Simulation summary

* zinc blende cadmium(II) selenide (F-43m, No. 216): r2SCAN+rVV10 shear elastic modulus 14 GPa, Young's modulus (Y) 40 GPa; vs experimental value: CdSe (F-43m): Young's modulus = 53 GPa (film, on GaSb (211)B substrate, nanoindentation); CdSe (P63mc): shear modulus = 15 GPa (polycrystal, 298 K)
* Mg2Ga2SeS4 (P3m1, No. 156): r2SCAN+rVV10 shear elastic modulus 26 GPa, Young's modulus (Y) 65 GPa
* hexagonal tantalum heminitride (P-31m, No. 162): r2SCAN shear elastic modulus 163 GPa, Young's modulus (Y) 415 GPa; vs experimental value: Ta2N (P63/mmc): Young's modulus = 350 GPa (as-sputtered, less dense than annealed film, on sapphire, nanoindentation)
* YMgAg (P-62m, No. 189): r2SCAN shear elastic modulus 21 GPa, Young's modulus (Y) 56 GPa